Simulation summary

Q: What does r²SCAN give for H interstitial in low-density amorphous InGaZnO4 (5.24 g/cm³) (q = -1, hydroxyl, r(O–Zn) = 2.03 Å, r(O–In) = 2.18 Å, r(H···O) = 2.52 Å for the next-nearest O) (remark: a learned potential made the glass; this method's wavenumbers just missed their lab check)?
A: The harmonic O-H stretching frequency is 3497 1/cm, the d_O-H is 0.975 Å and the net atomic charge of H from Bader analysis is 0.54 e.